| Compound | Symmetry | Case | Theory | Result |
|---|---|---|---|---|
| InCuAg2 | Pmmm | - | HSE06 | density of states within about 0.2 eV of the Fermi energy 0.229 states/eV per atom; avg. Fermi velocity v_F 13.88 10⁵ m/s |
| Al3GaN2P2 | P3m1 | +3% biaxial strain in the (0001) plane | MACE-MPA-0 (machine-learned potential) | min. optical phonon freq. at Γ (imag. as negative) 88.72 cm-1 |
| Sn2Hf2Te5S3 | P1 | - | rVV10 | cell volume per atom 31 Å3/atom |
| CO2 | R-3c | at 3 GPa | r²SCAN+D3(BJ) | min. optical phonon freq. at Γ (imag. as negative) 49.06 cm-1 |